Simulation summary

Calculations on the reaction HBr(g) → HBr(surface, split or whole) on HBr/InP(110) (8.2 molecules nm⁻² adsorbed on the clean surface) (1.47 nm² cell) with (RPA+rSE)@PBEsol//r2SCAN+rVV10 (remark: r2SCAN+rVV10 missed its lab check on metals; a rebuilt layer, which a real surface needn't reach) yield a coverage-averaged reaction energy, 0 → this coverage of -1.36 eV.

With r2SCAN+rVV10, we obtain for the reaction OH(surface) + HF(g) → F(surface) + H2O(g) on a-HfO2 (initially 6.7 OH/nm²) with 6.7 OH/nm² replaced by F (1.20 nm² cell) (remark: not checked against measurements; a rebuilt layer, which a real surface needn't reach; one patch of a glass that a learned potential made) a coverage-averaged reaction energy, 0 → this coverage of -0.39 eV and an avg. reaction energy, initial coverage 5.0 nm⁻², final coverage as stated of -0.15 eV.

With RPBE//r2SCAN+rVV10, we obtain for the reaction HF(g) → HF(surface, split or whole) on α-cristobalite SiO2(101) surface carrying 4.9 fluorine atoms per nm² that has then adsorbed 4.9 HF per nm² (1.63 nm² cell) (remark: not checked against measurements; a rebuilt layer, which a real surface needn't reach) a coverage-averaged reaction energy, 0 → this coverage of -0.29 eV and an avg. reaction energy, initial coverage 3.7 nm⁻², final coverage as stated of -0.18 eV.

With rev-vdW-DF2//r2SCAN+rVV10, we obtain for the reaction OH(surface) + 1/2 Cl2(g) → Cl(surface) + 1/2 O2(g) + 1/2 H2(g) on hydroxylated anatase TiO2(001) (4.7 terminal OH nm⁻²) after exchange of 4.7 OH nm⁻² for Cl (1.28 nm² cell) (remark: not checked against measurements) a coverage-averaged reaction energy, 0 → this coverage of 1.58 eV.

Calculations on the reaction Br(g) → Br(surface) on initially unpassivated, dimerized silicon (100) in the buckled p(2×2) structure, after adsorbing 8.5 bromine atoms per nm² (1.18 nm² cell) with r2SCAN+rVV10 (remark: this method missed its lab check on metals; a rebuilt layer, which a real surface needn't reach) yield a coverage-averaged reaction energy, 0 → this coverage of -3.18 eV.

Calculations on the reaction 1/2 O2(g) → O(surface) on 1L MoS2, adsorbed oxygen at an areal density of 0.7 atoms/nm² (1.40 nm² cell) with rev-vdW-DF2//r2SCAN+rVV10 (remark: not checked against measurements) yield a coverage-averaged reaction energy, 0 → this coverage of -0.55 eV.

With r2SCAN+rVV10, we obtain for the reaction 1/2 O2(g) → O(surface) on initially bare Cu(110), after adsorbing 2.8 O per nm² (0.72 nm² cell) (remark: this method missed its lab check; a rebuilt layer, which a real surface needn't reach) a coverage-averaged reaction energy, 0 → this coverage of -2.03 eV and an avg. reaction energy, initial coverage 1.4 nm⁻², final coverage as stated of -2.22 eV.

With HSE06//r2SCAN+rVV10, we obtain for the reaction OH(surface) + HBr(g) → Br(surface) + H2O(g) on hydroxylated β-Ga2O3(010), with 5.8 terminal OH and 5.8 bridging OH per nm², after replacing 8.7 OH per nm² by Br (1.37 nm² cell) (remark: not checked against measurements; a rebuilt layer, which a real surface needn't reach) a coverage-averaged reaction energy, 0 → this coverage of -0.23 eV and an avg. reaction energy, initial coverage 5.8 nm⁻², final coverage as stated of 0.16 eV.

With HSE06//r2SCAN+rVV10, we obtain for the reaction HCl(g) → HCl(surface, split or whole) on rearranged form of amorphous Si3N4 with NH2 and NH, after adsorbing 1.7 HCl per nm² (1.16 nm² cell) (remark: not checked against measurements; a rebuilt layer, which a real surface needn't reach; its edge-sharing tetrahedra may be unusually reactive; one patch of a glass that a learned potential made) a coverage-averaged reaction energy, 0 → this coverage of -1.58 eV and an avg. reaction energy, initial coverage 0.9 nm⁻², final coverage as stated of -1.19 eV.

Calculations on the reaction 1/2 F2(g) → F(surface) on AlN(10-10) slab, initially bare, with F surface coverage of 2.2 atoms per square nanometre (0.93 nm² cell) with r2SCAN+rVV10 (remark: not checked against measurements) yield a coverage-averaged reaction energy, 0 → this coverage of -4.07 eV.

With rev-vdW-DF2//r2SCAN+rVV10, we obtain for the reaction HF(g) → HF(surface, split or whole) on HF-adsorbed Ge(100) (θ = 0.8 HF/nm², clean starting surface: p(2×2), buckled dimers) (1.28 nm² cell) (remark: r2SCAN+rVV10 missed its lab check on metals) a coverage-averaged reaction energy, 0 → this coverage of -1.27 eV.

With RPBE//r2SCAN+rVV10, we obtain for the reaction Cl(g) → Cl(surface) on Mo(110), with half a layer of O in threefold hollows (2×1), after adsorbing 14.3 Cl per nm² (1.12 nm² cell) (remark: r2SCAN+rVV10 missed its lab check; a rebuilt layer, which a real surface needn't reach) a coverage-averaged reaction energy, 0 → this coverage of -2.41 eV.

With RPBE//r2SCAN+rVV10, we obtain for the reaction HF(g) → HF(surface, split or whole) on fluorinated monoclinic ZrO2 (001) surface with 7.5 F in bridging sites per nm², after 1.9 HF per nm² adsorbed (1.07 nm² cell) (remark: not checked against measurements) a coverage-averaged reaction energy, 0 → this coverage of -0.90 eV and an avg. reaction energy, initial coverage 0.9 nm⁻², final coverage as stated of -0.95 eV.

Calculations on the reaction 1/2 Br2(g) → Br(surface) on initially bare Si0.5Ge0.5(100), with buckled dimers (p(2×2)), after adsorbing 8.2 Br per nm² (1.23 nm² cell) with RPBE//r2SCAN+rVV10 (remark: r2SCAN+rVV10 missed its lab check on metals; a rebuilt layer, which a real surface needn't reach; one random arrangement of the alloy) yield a coverage-averaged reaction energy, 0 → this coverage of -1.35 eV and an avg. reaction energy, initial coverage 6.5 nm⁻², final coverage as stated of -0.22 eV.

Calculations on the reaction 1/2 S2(g) → S(surface) on initially bare Ru(0001), after adsorbing 1.3 S per nm² (0.76 nm² cell) with RPBE//r2SCAN+rVV10 (remark: r2SCAN+rVV10 missed its lab check) yield a coverage-averaged reaction energy, 0 → this coverage of -2.93 eV.

With RPBE//r2SCAN+rVV10, we obtain for the reaction HCl(g) → HCl(surface, split or whole) on initially bare MgO(100), after adsorbing 11.4 HCl per nm² (1.41 nm² cell) (remark: not checked against measurements; a rebuilt layer, which a real surface needn't reach) a coverage-averaged reaction energy, 0 → this coverage of -0.71 eV and an avg. reaction energy, initial coverage 8.5 nm⁻², final coverage as stated of -0.28 eV.